According to r2SCAN+rVV10//rev-vdW-DF2, the reaction Zr(Cp)* → Zr(cyclo[CCHCHCHCH])* + H* on Si-terminated ZrSi2(021) (axes c < a < b) (remark: the same calculation in rev-vdW-DF2 missed its lab check) has a reaction barrier measured from the adsorbed reactant of 1.88 eV.
At the r2SCAN level, Cu (copper) (Fm-3m) (equitriaxial tensile stress state) shows a deformation energy at mean linear strain ε_m = 12% of 468.1 meV/atom, a deformation energy at mean linear strain ε_m = 14% of 594.1 meV/atom, a deformation energy at mean linear strain ε_m = 16% of 724.9 meV/atom and a deformation energy at mean linear strain ε_m = 18% of 858.0 meV/atom.
At the transition-state theory on optB88-vdW//r2SCAN+rVV10 level, the reaction MoCl5 → MoCl4* + Cl* at a full inhibitor layer of acetylacetone (enol) (bound by Hacac → C5H7O2* + ½ H2; 3.3 per nm²), less one molecule per cell, on Mo (110), bare (1.54 nm² slab cell, gas phase at 10 Pa) (remark: not checked against measurements; an unconfirmed saddle; the product can fall back, so it assumes a further step that takes 1 s; with estimated vibrations) shows a log10 of the site-normalized net reaction rate in s⁻¹ at 250 °C, with competing channels neglected of -4.5, a log10 of the site-normalized net reaction rate in s⁻¹ at 400 °C, with competing channels neglected of -3.5 and a log10 of the site-normalized net reaction rate in s⁻¹ at 550 °C, with competing channels neglected of -2.8.
According to r2SCAN+rVV10, the reaction [C5H7O2]* + MoOF4 → F* + [C5H7O2]MoOF3* at a full inhibitor layer of acetylacetone (enol) (bound by Hacac → C5H7O2* + ½ H2; 3.4 per nm²) on clean TiN(100) (1.78 nm² of surface per supercell) (remark: not checked against measurements) has a saddle-point energy relative to the isolated reactants of -0.39 eV and a ΔE, separated reactants → adsorbed products of -1.20 eV.